| formula | system | method | remark | minimum bond distance r_min(Rh–Rh) [Å] | Rh-Rh bond length (max) [Å] | d(Rh–O_ads) [Å] |
|---|---|---|---|---|---|---|
| pristine rhodium (111) substrate | surface Rh atom (bonded to 9 Rh, and to O of the adsorbate; 0.1 Å above the adsorbate-free surface's top heavy atom) beside reacted WOCl4 (split into Cl2OW (on Rh) and 2 × Cl (on Rh)), adsorption density 1.01 nm⁻² | r2SCAN+rVV10 | other products may be lower | 2.66 | 2.77 | 2.20 |